Computed values

[r2SCAN] GdCoAl5 (space group P4/mmm, tetragonal): absorption cross section per unit volume of a small sphere in water from 400 to 700 nm = 12 μm²/μm³, absorption cross section per unit volume of a small sphere in water from 700 to 1350 nm = 6.2 μm²/μm³